First-principles data

With r2SCAN meta-GGA, we obtain for Na2 O6 P1 V1 (space group No. 14) a second-order elastic constant C44 of 16.4 GPa, a second-order elastic constant C55 of 16.9 GPa, a second-order elastic constant C66 of 18.0 GPa, a second-order elastic constant C15 of -8.7 GPa, a second-order elastic constant C25 of 1.3 GPa and a second-order elastic constant C35 of -1.2 GPa.